Computed values

Bi$_4$Ga$_4$CdSe (space group R3m), external pressure of 6 GPa by MS-PBEl => V/N 28.4 Å^3/atom
AgAuCl$_6$ (space group P312) by HSE06 => V/N 24.9 Å^3/atom
TaVS$_4$ (space group P2/c) by PBEsol => V/N 17.4 Å^3/atom
In$_4$Y$_2$O$_9$ (space group Cm), -1% (001) biaxial strain by PET-MAD-S 1.6 (machine-learned potential) => V/N 12.6 Å^3/atom
ReV (space group P2$_1$/m) by SOGGA => V/N 13.6 Å^3/atom
HfZr3Ni2Ge2Si2 (space group Cm) by PET-OMat-S (machine-learned potential) => V/N 16.4 Å^3/atom
In$_8$CuAuNi$_2$ (space group P422) by r²SCAN => V/N 19.5 Å^3/atom
GaMo$_3$Nb$_3$Ge (space group R3) by r²SCAN => V/N 16.0 Å^3/atom